DFT results

Crystal & Theory & Length of the breaking Ta-N bond in the transition state [Å] & Magnitude of the imaginary vibrational wavenumber at the saddle point, slab kept rigid [cm-1] & q$_{Bader}$(ads) at the TS [e] & E$_{ZPE}$(TS) − E$_{ZPE}$(IS) [eV] \\
\hline
reaction Ta(N(CH3)2)2(NH2)* → Ta(N(CH3)2)(NH2)* + N(CH3)2* on N-terminated ε-TaN(10-11) & rev-vdW-DF2 & 2.80 & 125 & 0.26 & -0.01 \\